{"formula": "Zn4Ag4Au", "sg": "I4/mmm, #139", "xc": "SevenNet-0 (machine-learned potential)", "softest optical mode frequency at q = 0 (negative if unstable) [cm^-1]": 35.54}
{"formula": "W2TaS6", "sg": "Cm, #8", "xc": "r2SCAN+D3(BJ)", "mean layer spacing [angstrom]": 6.069}
{"formula": "IrB3 (11-20) surface", "sg": "P-6m2, #187", "case": "slab thickness = 7.3 Å", "xc": "DFT-HSE06", "work function [eV]": 5.6}
{"formula": "ordered Zr0.5Ti0.5SeTe", "sg": "P3m1, #156", "xc": "r2SCAN+D3(BJ)", "lattice parameter along the a axis [angstrom]": 3.774, "unit-cell parameter c [angstrom]": 12.87}